Calculated properties

Sn<sub>2</sub>C<sub>3</sub> (No. 119); PBEsol; lowest optical phonon at the zone centre (negative if imaginary): -572.7 cm⁻¹
PbSiGe<sub>6</sub> (No. 82), +3% (001) biaxial strain; PBEsol; lowest optical phonon at the zone centre (negative if imaginary): 56.03 cm⁻¹